{"formula": "cyclo[C(C(CH2)(CH3))CHCHC(CH3)CHCH]* + O* → cyclo[C(C(CH)(CH3))CHCHC(CH3)CHCH]* + OH* on Ru(0001)", "xc": "optB88-vdW//rev-vdW-DF2", "remark": "not checked against measurements", "reaction energy (each species adsorbed separately) [eV]": 0.55}
{"formula": "splitting of surface-bound SiH3OC(CH3)(CHC(CH3)(O)) into surface-bound acac and SiH3 fragments on the RuSi(110) slab (structure type CsCl) terminated by Ru and Si", "case": "acac: acetylacetonate", "xc": "RPBE//rev-vdW-DF2", "remark": "not checked against measurements; a lower, chelated state may have been missed", "reaction energy (each species adsorbed separately) [eV]": -0.03}
{"formula": "reaction Ti(CH3CH(CH3)O)3(CH3C(CH3)O)* → Ti(CH3CH(CH3)O)3* + CH3C(CH3)O* on N/Ti-terminated TiN(100)", "xc": "RPBE//rev-vdW-DF2", "remark": "this method puts whole depositions too far uphill", "reaction energy (each species adsorbed separately) [eV]": 0.21}
{"formula": "CCN(ads) → C2(ads) + N(ads) on Al-terminated Al3Ti(110)", "xc": "r2SCAN+rVV10//rev-vdW-DF2", "remark": "not checked against measurements", "reaction energy (each species adsorbed separately) [eV]": 0.31}
{"formula": "reaction Co(acac)* → Co(CH3C(O)CHC(CH2)O)* + H* on Si-terminated CoSi2(111)", "case": "acac: acetylacetonate", "xc": "RPBE//rev-vdW-DF2", "remark": "this method puts whole depositions too far uphill", "reaction energy (each species adsorbed separately) [eV]": -0.09}
{"formula": "amorphous TiO2 with 4.1 OH per nm²", "case": "reaction O-H* + Hf(NMe2)4 → O-Hf(NMe2)3* + HNMe2 (Hf(NMe2)4 = tetrakis(dimethylamido)hafnium) at a full inhibitor layer of trimethoxy(propyl)silane (bound by Si(nPr)(OMe)3 + H* → SiC5H13O2* + CH4O; 2.0 per nm²), less one molecule per cell,, 1.46 nm² cell", "xc": "optB88-vdW//r2SCAN+rVV10", "remark": "not checked against measurements; one patch of a glass that a learned potential made", "reaction energy (from the separated reactants to the adsorbed products) [eV]": -2.46, "reaction energy (from the separated reactants to the separated products) [eV]": -1.89}
{"formula": "MoH* + H* → Mo* + H2* on the silicon-terminated (110) surface of Mo5Si3", "xc": "optB88-vdW//rev-vdW-DF2", "remark": "this method puts whole depositions too far uphill", "reaction energy (each species adsorbed separately) [eV]": 1.02}
{"formula": "bare W(110)", "case": "reaction HfCp(NMe2)3 → C11H22HfN3* + H* (by C-H scission; HfCp(NMe2)3 = (cyclopentadienyl)tris(dimethylamido)hafnium) at a full inhibitor layer of butyl(dimethylamino)dimethylsilane (bound by SiMe2(nBu)(NMe2) → SiC8H20N* + ½ H2; 2.0 per nm²), less one molecule per cell,, 1.48 nm² cell", "xc": "r2SCAN+rVV10", "remark": "not checked against measurements", "reaction energy (from the separated reactants to the adsorbed products) [eV]": -2.28}